First-principles data

HSE06+D3 run on CsC₂NS₂O₄F₆ (No. 15) finished: computed bandgap energy = 8.02 eV
r²SCAN run on Y₃ScO₆ (No. 206), (111) slab finished: specific surface energy = 1.05 J m⁻²
r²SCAN run on half-Heusler VRuSb (F-43m) finished: ΔE (ZrBeSi-type phase − this phase) = 498 meV per atom
r²SCAN run on ScMn₂B₂ (No. 139), (114) slab finished: WF = 4.01 eV
the RPA on the bulk modulus (on r2SCAN's orbitals) run on Cu₂ZrSn (No. 194) finished: B0 (RPA) = 125.7 GPa
r²SCAN run on CaW₃O₉ (No. 11), (102̄) slab finished: WF = 4.33 eV
AFQMC on cohesion (with the RPA's size correction) run on Al2SiTe (I-42d) finished: E_coh (AFQMC) = 3.79 eV per atom, fraction of the cohesive energy due to electron correlation = 39 %
r²SCAN run on calcium metavanadate (No. 12) finished: mass density = 3.10 g/cm^3, signed distance to the hull of all other phases (positive above) = -12 meV per atom, energy of cohesion = 5.98 eV per atom